According to r2SCAN+rVV10, NaCl-type AlN with 8.33% Be and 8.33% Hf substitution on the cation sublattice (cell and ions relaxed to zero stress, single Al40Be4Hf4N48 SQS cell) has a volume per cation site of 17.10 Å³.